{"formula": "Mn₆FeGaN₂", "sg": "Fm3̄m", "case": "neutral vacancy on the gallium sublattice, 40-atom supercell", "xc": "r²SCAN", "density of states within about 0.4 eV of the Fermi level [states/eV per atom]": 0.604, "spin polarisation near the Fermi level [%]": -42.19, "net spin moment of the cell [μB]": 91.88, "largest spin moment on one atom [μB]": 3.216}
{"formula": "HfCrCo", "sg": "Amm2", "case": "substitutional iron on the cobalt site (next to 2 Co, 4 Cr and 6 Hf), site fraction 1/12", "xc": "vdW-DF-C09", "density of states within about 0.4 eV of the Fermi level [states/eV per atom]": 1.110}
{"formula": "Y₅Co₂Si", "sg": "Fmmm", "case": "substitutional zinc on the cobalt site (site 1 of 2), site fraction 1/8", "xc": "AM05", "density of states within about 0.4 eV of the Fermi level [states/eV per atom]": 1.046}
{"formula": "Ca₃Ir₂Ge₄", "sg": "C2/m", "case": "substitutional cobalt on the iridium site, site fraction 1/8", "xc": "vdW-DF2", "density of states within about 0.4 eV of the Fermi level [states/eV per atom]": 0.454}
{"formula": "NbW₃Se₆Te₂", "sg": "P3m1", "case": "neutral tungsten-on-tellurium antisite defect (site 2 of 2), 36-atom supercell", "xc": "rVV10", "density of states within about 0.4 eV of the Fermi level [states/eV per atom]": 0.335}
{"formula": "TiCo2Pt", "sg": "P4/mmm", "xc": "HSE06", "remark": "doubtful: a missing or small moment may come from starting with too little spin, or none", "density of states within about 0.4 eV of the Fermi level [states/eV per atom]": 0.360}
{"formula": "CaPdIn₄", "sg": "P2₁/m", "case": "neutral vacancy on the indium sublattice (next to 6 In), 24-atom supercell", "xc": "LDA", "density of states within about 0.4 eV of the Fermi level [states/eV per atom]": 0.425}
{"formula": "Pd2Ni12Ge7", "sg": "P-6", "case": "neutral Ge vacancy (site 3 of 3), 42-atom cell", "xc": "optB88-vdW", "density of states within about 0.4 eV of the Fermi level [states/eV per atom]": 0.581}
{"formula": "VTiCN", "sg": "R3m", "xc": "r²SCAN+D3(BJ)", "density of states within about 0.4 eV of the Fermi level [states/eV per atom]": 0.487}
{"formula": "Ge₆C", "sg": "R3m", "xc": "PBEsol", "density of states within about 0.4 eV of the Fermi level [states/eV per atom]": 0.122}
{"formula": "HfNi₄Al₃", "sg": "R3̄m", "case": "substitutional gallium on the aluminum site (8-fold site), site fraction 1/12", "xc": "r²SCAN", "density of states within about 0.4 eV of the Fermi level [states/eV per atom]": 0.510}
{"formula": "Ta₂TiC₃", "sg": "Pmmm", "xc": "MS-PBEl", "density of states within about 0.4 eV of the Fermi level [states/eV per atom]": 0.301}
{"formula": "Co2CuSi2", "sg": "P4/mbm", "xc": "r²SCAN+rVV10", "density of states within about 0.4 eV of the Fermi level [states/eV per atom]": 0.314}
{"formula": "La3Y12Sc", "sg": "P4/mmm", "xc": "r²SCAN", "density of states within about 0.4 eV of the Fermi level [states/eV per atom]": 1.613}
{"formula": "RuIr3", "sg": "P4/mmm", "case": "neutral Ir vacancy (next to 12 Ir), 32-atom cell", "xc": "HSE06", "density of states within about 0.4 eV of the Fermi level [states/eV per atom]": 0.715}
{"formula": "Ti₃Au₂In", "sg": "P4/mmm", "case": "neutral titanium-on-indium antisite defect, 24-atom supercell", "xc": "PBEsol", "density of states within about 0.4 eV of the Fermi level [states/eV per atom]": 1.232, "spin polarisation near the Fermi level [%]": 0.46, "largest spin moment on one atom [μB]": 0.309}